aqueous Si-N bond-breaking etch reaction between two HF molecules and the Si(NH₂)₃-NHSiH₃ cluster model of SiN_x, associative route in 1 M pre-associated etchant with 3 extra explicit solvent waters | B3LYP-D4/C-PCM (remark: this method missed its lab check; probably overstates the barrier, as another protonated group would leave first; ωB97M-V's Si-N barriers are far below those from measured etch rates) | ΔG at 25 °C from the lower to the upper of the two points defining the ωB97M-V barrier: 41.3 kJ/mol
H₂SO₄ attack on a Si(OSiH₃)₂(OH)-OSiH₃ cluster representing SiO₂ with Si–O bond rupture in aqueous medium, associative route in 1 M pre-associated etchant with 3 extra explicit solvent waters | B3LYP-D4/C-PCM (remark: this method missed its lab check) | ΔG at 25 °C from the lower to the upper of the two points defining the ωB97M-V barrier: 67.0 kJ/mol
the aqueous cleavage of the B-N bond of B(OH)2-NHB(NH2)2 (a cluster model of boron nitride) by F⁻, 3 further explicit waters, etchant at 1 mol/L, associative path | B3LYP-D4/C-PCM (remark: this method missed its lab check) | ΔG at 25 °C from the lower to the upper of the two points defining the ωB97M-V barrier: 82.6 kJ/mol
the aqueous cleavage of the Si-N bond of Si(NH2)2F-NHSiH3 (a cluster model of silicon nitride) by water, 6 further explicit waters, in pure water, associative path | B3LYP-D4/C-PCM (remark: this method missed its lab check; ωB97M-V's Si-N barriers are far below those from measured etch rates) | ΔG at 25 °C from the lower to the upper of the two points defining the ωB97M-V barrier: 53.7 kJ/mol